Computed values

Compound; Space group; Case; Theory; Result
hexagonal Sc6FeSe2; P-62m, hexagonal; -; PET-OMat-S (machine-learned potential); mean atomic volume 20 A^3/atom
tetragonal ZrRu2Si2; I4/mmm, tetragonal; -; MACE-MPA-0 (machine-learned potential); bulk modulus K 196 GPa
CdHg3Se2Te2; R3m; (11-20) surface, 6.7 Å film; DFT-PBEsol; electron affinity χ 4.3 eV
TiMo3S4Se4; P3m1; neutral Se vacancy (site 1 of 4), 36-atom cell; rVV10; average DOS within approximately ±0.4 eV of the Fermi level 0.265 states/eV per atom